Computed values

Task: estimate the DFT-LDA result for VF4 (space group P2_1/c) (AFM, alternating (001) planes).
Answer: net magnetization 0.00 μB per atom

Q: What does HSE12 give for Fe14AlPb (space group Cmmm) (constrained to the Fe14AlGe lattice)?
A: The net magnetization is 2.38 μB per atom.

Q: What does DFT-LDA give for MnTaSe3 (space group P21/m) (at 4 GPa)?
A: The net magnetization is 0.00 μB per atom.

Q: What does PBEsol+SOC give for W2Mn3Au (space group P6_3/mmc)?
A: The net magnetization is 0.23 μB per atom.